Computed values

r2SCAN meta-GGA run on amorphous In-Zn-O with In:Zn = 1:2, O atom (bonded to 2 In and 2 Zn; to 3 In and 2 Zn without the defect; 3.39 Å from the defect) at an O vacancy holding two H (charge 0; as two H on metals; the missing O was bonded to 4 In; nearest metals In at 2.3 Å, In at 2.6 Å, In at 2.6 Å, In at 2.8 Å and Zn at 3.0 Å) (remark: not checked against measurements; a learned potential made the glass; with the core hole its sign may differ) finished: initial-state contribution to the O 1s binding energy shift from the average over O atoms in the defect-free film = -0.07 eV, defect-induced initial-state shift in the O 1s binding energy of the same atom = -0.33 eV
harmonic transition-state theory on RPBE//rev-vdW-DF2 run on HfSi(210) surface reaction CNH2* → CNH* + H* (Si-terminated slab, cell edges b < c < a) finished: log₁₀ of the forward rate constant k_f (s⁻¹) at 200 °C = 2.9, log₁₀ of the forward rate constant k_f (s⁻¹) at 300 °C = 4.8, log₁₀ of the forward rate constant k_f (s⁻¹) at 400 °C = 6.1, log10(k_rev/s⁻¹) at 300 °C, per site at unit coverages = 6.6
harmonic transition-state theory on optB88-vdW//rev-vdW-DF2 run on reaction Ir(cod)(Cp)* → Ir(cyclo[CCHCHCHCH])(cod)* + H* on Ir(211), cod: 1,5-cyclooctadiene (remark: the same calculation in rev-vdW-DF2 missed its lab check on barriers) finished: log₁₀ of the forward rate constant k_f (s⁻¹) at 200 °C = 6.4, log₁₀ of the forward rate constant k_f (s⁻¹) at 300 °C = 7.6, log₁₀ of the forward rate constant k_f (s⁻¹) at 400 °C = 8.5, log10(k_rev/s⁻¹) at 300 °C, per site at unit coverages = -19.8, base-10 logarithm of the reactive sticking coefficient at 300 °C = 0.0
r2SCAN+rVV10 run on polar o-ZrO2 with 12.5% of the cations replaced by La and 3.12% of the O sites left vacant as compensation, (001)-oriented film at +2% biaxial strain, single Zr28La4O62 special quasirandom structure (remark: not checked against measurements; the polar phase is strongly distorted) finished: lattice constant a = 5.380 Å, cell length b = 5.243 Å, cell length c = 5.133 Å
CCSD(T)//ωB97X-D3(BJ) run on gas-phase dissociative ionization e⁻ + TMDSO → (CH3)2SiHOSiH(CH2)CH3⁺ (rearranged) + H + 2 e⁻, parent molecule: 1,1,3,3-tetramethyldisiloxane (remark: not checked against measurements) finished: 0 K thermochemical threshold energy = 9.90 eV
r2SCAN+rVV10 run on free-standing HfO2 slab (parent phase: non-polar orthorhombic Pbcn, orientation: (111), cation layers: 5), indices based on a 4.9 × 5.7 × 5.2 Å unit cell, bare surfaces (remark: not checked against measurements; the k-mesh can miss a band edge) finished: depth of the bulk conduction band minimum below the mean vacuum level of the two faces = 2.48 eV
HISS run on InGaZnO4 (P2/m), Os on Ga's site, with its cations ordered, net spin 1 μB at charge +2 and 0 μB at charge +1 (remark: the spin is unsure; such values missed their lab check) finished: ΔE_rel at q = +2, initial geometry q = +1 = 1.02 eV, Huang–Rhys factor in charge state +2, starting from the geometry of charge state +1 = 22, effective phonon frequency ħΩ for charge state +2 in the +2/+1 configuration coordinate diagram = 40 meV, ΔE_rel at q = +1, initial geometry q = +2 = 1.03 eV, Huang–Rhys factor in charge state +1, starting from the geometry of charge state +2 = 23, effective phonon frequency ħΩ for charge state +1 in the +2/+1 configuration coordinate diagram = 40 meV
r2SCAN+rVV10 run on monoclinic (P21/c) HfO2 with Y on 6.25% of the cation sites and compensating vacancies on 1.56% of the O sites, stress-free, one quasi-random Hf30Y2O63 cell (remark: not checked against measurements) finished: VRH bulk modulus = 188 GPa, arithmetic mean of the Voigt and Reuss shear moduli = 99 GPa
HSE06 hybrid DFT run on tetragonal BaTiO3 (P4mm), Co on Ti's site (remark: the perfect host is probably unstable at 0 K; this method missed its lab check on levels) finished: 300 K emission peak width (FWHM) for capture of a CBM electron by the -1 charge state = 0.77 eV
PBEsol with a finer k-mesh on r2SCAN+rVV10 geometries run on short-circuited RuAl(110)/Hf0.5Zr0.5O2(001)/RuAl(110) capacitor with a ferroelectric Pca2_1 film, 8 cation planes thick, ordered alloy, CsCl-type RuAl strained to fit the film, abrupt single-domain model, polarization counted from cubic fluorite, polarized from bottom to top, with one O vacancy in the outermost layer at the bottom interface, one per 79 Å², neutral cell (remark: not checked against measurements) finished: vacancy formation energy E_f (O2 reference at 0 K, no correction) = 3.61 eV
optB88-vdW//rev-vdW-DF2 run on CH3NCH* dissociation to CH3N* and CH* on the silicon-terminated hexagonal MoSi2(10-11) surface (remark: the same calculation in rev-vdW-DF2 missed its lab check; the barrier may be too low, as DFT didn't follow the whole path) finished: intrinsic activation energy of the surface step, from the adsorbed reactant = 1.08 eV
G0W0@r2SCAN + r2SCAN relaxation energies run on ZrO2 (P42/nmc), interstitial C (remark: a lower state may be missing; the host's gap may be too narrow; not converged with the cell's size; not checked against measurements) finished: (0/2+) transition level above the valence band = 3.99 eV
r2SCAN meta-GGA run on amorphous In-Zn-O with In:Zn = 1:3, O atom (neighbours Zn at 1.92 Å (which has 3 O), Zn at 1.99 Å (4 O), Zn at 2.02 Å (4 O), In at 2.20 Å (6 O); 2.75 Å from the defect) at an O vacancy (charge +1; the missing O was bonded to 1 In and 3 Zn; nearest metals Zn at 1.6 Å, In at 2.1 Å, Zn at 2.1 Å, Zn at 2.5 Å and Zn at 3.1 Å) (remark: a learned potential made the glass; it may ionize in a larger cell; this form is never the stable one in HSE06) finished: s-projected atomic spin population (PAW sphere) = 0.004 electrons, p-projected spin density integrated over the atomic PAW sphere = 0.036 electrons
ωB97M-V//ωB97X-D3(BJ) run on gas-phase dissociative ionization e⁻ + Rh(NMe2)2 → Rh(NMe2) + NMe2⁺ + 2 e⁻ (remark: not checked against measurements; a ground state's spin is unsure; the ion is taken intact, though it has a lower isomer) finished: 0 K thermochemical threshold energy = 11.32 eV
ωB97M-V//ωB97X-D3(BJ) run on gas-phase dissociation WO(OMe)2⁺ → W(OMe)2⁺ + O (remark: not checked against measurements) finished: 0 K dissociation energy = 6.65 eV
PBE0-D3(BJ)//ωB97X-D3(BJ) run on gas-phase dissociation SnMe3(OSiH3) → SnMe3 + SiH3O (remark: not checked against measurements) finished: bond dissociation energy at 0 K = 4.21 eV
rev-vdW-DF2 run on Zn(C2H5)_ads on molybdenum (110) finished: nearest surface Mo distance from adsorbate Zn = 2.75 Å, Zn–C bond length in the adsorbate = 1.98 Å, C–H bond length in the adsorbate = 1.10 Å, C–C bond length in the adsorbate = 1.53 Å
HSE06+rVV10 on r2SCAN+rVV10 geometries run on single Hf atom on suspended single-layer 1H-MoS2 with one V_S in the top face (remark: not checked against measurements; from below, a trap on the path costs more to leave) finished: through-layer migration barrier for an atom landing on the upper face, relative to its landing site = 5.31 eV, permeation barrier through the sheet from the lower side, relative to the adsorption site where the atom lands = 1.89 eV
DFT (PBEsol) run on Zr-doped SrTiO3 perovskite (1 Zr replacing Ti per 4 f.u.), film orientation: (001), biaxial strain: +2%, SG: P1, axes: pseudocubic, a ≤ b (remark: the same calculation in r2SCAN+rVV10 missed its lab check; for one orientation of the dopants; the cell is polar, so this may be a frozen ferroelectric's response; r2SCAN+rVV10 missed a lab check of how strain shifts anatase's soft mode; omits the quantum motion that keeps real SrTiO3 non-polar) finished: soft-mode frequency along the a axis = 67 1/cm, soft-mode frequency along the b axis = 57 1/cm, polar soft-mode frequency ω_SM along c = 114 1/cm, soft-mode share of the a-axis lattice permittivity = 0.15, relative contribution of the soft mode to the lattice dielectric constant along b = 0.25, soft-mode fraction of the ionic dielectric constant along c = 0.25
binary-encounter-Bethe (BEB) theory on Hartree-Fock orbitals with an ωB97M-V threshold run on gaseous Si(SH)2, name: bis(sulfanyl)silicon (remark: not checked against measurements) finished: peak total electron-impact ionisation cross-section = 11.4 Å², E(σ_max) for electron-impact ionization = 58 eV
transition-state theory on HSE06-D3(BJ)//r2SCAN+rVV10 run on otherwise clean GaN(10-10), reaction Al(CH3)3(g) + NH2* → NH(Al(CH3)2)* + CH4(g) (exchange with a surface group; the two bonds swap partners) at a surface Ga atom, a neighbouring N bears H, 1.32 nm² cell (remark: not checked against measurements) finished: log10(rate/s⁻¹) per free site from the gas at 1 Torr, 700 °C = 2.8, log10(rate/s⁻¹) per free site from the gas at 1 Torr, 900 °C = 2.3, log10(rate/s⁻¹) per free site from the gas at 1 Torr, 1100 °C = 2.0, lg(k/s⁻¹), adsorbed state → TS, at 700 °C = 5.3, lg(k/s⁻¹), adsorbed state → TS, at 900 °C = 6.8, lg(k/s⁻¹), adsorbed state → TS, at 1100 °C = 7.9
r2SCAN+rVV10 run on M-phase (P21/c) Hf0.5Zr0.5O2 (-111) film with 3 layers of metal ions and vacuum on both sides, Hf and Zr ordered on alternate planes, bare slab with its in-plane cell relaxed, areas taken before relaxation (remark: not checked against measurements) finished: separation of cation layers 1 and 2 (layer 1 outermost, mean of the two faces) = 3.197 Å
LAK on r2SCAN geometries run on amorphous In-Ga-Zn-O (In:Ga:Zn = 5:1:3), Ga atom (bonded to 4 O; 2.95 Å from the defect) at interstitial H (charge -1; as a hydroxyl; nearest metals Zn at 2.5 Å, Zn at 2.6 Å, Zn at 2.6 Å, In at 2.9 Å and In at 2.9 Å) (remark: such values missed their lab check; a learned potential made the glass; metals trap two of the electrons, and in HSE06 such forms are almost never as stable as charge +1; includes a lasting rearrangement of the glass) finished: C_Q (e²qQ/h) of ⁷¹Ga = -12.7 MHz
ωB97X-D3(BJ) run on the gas-phase addition RuOF4 + CH3OH → Ru(CH3O)(OH)F4 (remark: spin-contaminated) finished: reaction entropy change ΔS at 298 K and a pressure of 1 bar = -128.9 J/(mol K), ΔZPVE from reactants to products = -6.2 kJ mol⁻¹